DFT results

DFT (PBEsol) gives NNi2O3Pr2 in Fmmm, #69 a mean interatomic distance between nitrogen and its 2 nearest neighbouring atoms of 1.860 Å.